hexagonal Mn₆GaGe in #187 by r²SCAN → bulk modulus 69 GPa
(101̄1) hexagonal TiCoGe surface in #189 by r²SCAN → work function 3.87 eV
hexagonal Sc₅Ir₁₉P₁₂ in #189 by r²SCAN → volume 14.7 Å³ per atom
CoNi7Si8 in P-1 by RPBE → adsorption energy of N by RPBE -0.07 eV
orthorhombic Ti₂Sn₃O₁₀ in #35 by HSE → volume 11.3 Å³ per atom
monoclinic PbZr₃O₇ in #11 by HSE → theoretical band gap 4.25 eV
alpha-Zn2V2O7 in C2/c by HSE → theoretical least direct gap 4.16 eV
tetragonal Ta₄ZnB in #125 by r²SCAN → volume 15.0 Å³ per atom
triclinic Hg₇Cd₈TcTe₈S₈ in #1 by r2SCAN+rVV10 → theoretical band gap 0.00 eV
rhombohedral YHfN₂ in #166, Hᵢ center by r²SCAN → binding energy of one added H atom -0.88 eV, volume that one added H atom takes up 3.5 Å³, change of the cell's net moment with one H atom added 0.00 μB
(111) monoclinic AgHgBr₃ surface in #12 by r2SCAN+D4 (remark: perhaps lowered by a distortion) → surface energy 0.16 J/m²
(112̄) monoclinic MnAsSe₃ surface in #12 by r2SCAN+rVV10 (remark: may be polar) → surface energy 0.32 J/m²
orthorhombic CsMoN₂ in #57 by HSE → theoretical band gap 0.00 eV
pyrochlore Lu₂Ti₂O₇ in #227 by G0W0 from r2SCAN → theoretical band gap by G0W0 4.57 eV
hexagonal ordered Ta₁.₅Nb₀.₅S₃ in #182 by r²SCAN → net magnetic moment 0.00 μB per atom
(010) orthorhombic KSn₃Te₄ surface in #65 by r2SCAN+rVV10 → surface energy 0.26 J/m²
AlOF in Pnma by HSE → formation energy -3.33 eV per atom
Zr9O2N4 in P-3c1 by r²SCAN → shear modulus 119 GPa, Young's modulus 299 GPa
Mg2Rh in I4/mmm by OFR2 → net magnetic moment 0.00 μB per atom
cubic antiperovskite Mg₃AsN by r²SCAN → formation energy -0.89 eV per atom
monoclinic Li₂TiO₃ by r²SCAN → theoretical band gap 3.56 eV
triclinic ordered Sb₂Se₂.₆₂₅S₀.₃₇₅ in #2, Cd_Sb center by the study of a defect (r2SCAN+rVV10, against HSE06's band edges) → defect's formation energy in mid-gap, under the growth that favours it 0.39 eV
(010) monoclinic Zn₃V₂TeO₁₀ surface in #14 by the study of adsorption in HSE06 (starting from r2SCAN's structures) → adsorption energy of OH by HSE06 1.88 eV
(101) tetragonal ZrNi₄Ge₂ surface in #136, no spin by r²SCAN → work function 3.90 eV